First-principles data

crystal  space group  functional  remark  formation energy referenced to the P4/mmm phases of Ti3Ni2Al and Ti3Ag2Al [meV per atom]
Ti3NiAgAl  I4/mmm  GAM  doubtful: it includes the strain energy of another functional's geometry  77.62
tetragonal Ti6Ni3AgAl2  I4mm  r2SCAN+rVV10  doubtful: the cells may be in different spin or electronic states, so their differences needn't come from the stated change  47.48
tetragonal Ti6NiAg3Al2  I4mm  r2SCAN+rVV10  doubtful: the cells may be in different spin or electronic states, so their differences needn't come from the stated change  53.42